Calculated properties

RPBE gives the (011) surface of NaLiAu2Ge2 (Imm2) (remark: on the LiGe side of (011), next to Ge) a DFT-RPBE energy of side-by-side H2 dissociation products of 0.07 eV. r2SCAN predicts that α-BaCaAlF7 has a net magnetic moment μ of 0.00 μB/atom. HSE06 predicts that Ag2CdSiS4 (Pc) has an atomic volume of 22.6 Å³/atom. r2SCAN+rVV10 gives CdGaSbTe (R3m) a crystallographic density Dx of 5.72 g cm⁻³, an E_hull (compound itself excluded from the hull) of 42 meV/atom and a cohesive energy of 2.73 eV/atom. r2SCAN predicts that Y2CoGe6 (Fm-3m) has a ΔEf of -0.23 eV/atom. r2SCAN predicts that FeSi15(CN2)8N16 (P1) (remark: the magnetic order is undecided) has a maximum on-site magnetic moment of 3.06 Bohr magnetons, a saturation magnetic polarisation Js of 0.06 T and an E(lowest non-FM order) − E(FM) of 0.0 meV per magnetic atom. the study of a defect in HSE06 (with r2SCAN+rVV10's lattice and size correction) predicts that substitutional silver on the cadmium site in HgCd2S3 (Cc) has a donor level below the CBM (HSE06) of 1.22 eV, a defect acceptor ionization energy EA − EV calculated with HSE06 of 0.40 eV and a deepest defect level from the nearest band edge (HSE06) of 0.40 eV. the study of doping limits (r2SCAN, against HSE06's band edges) predicts that Zn2SnO4 (P4322) has an n-type Fermi-level limit below EC of -0.68 eV and a VBM-referenced Fermi energy at the hole-doping limit of 1.63 eV.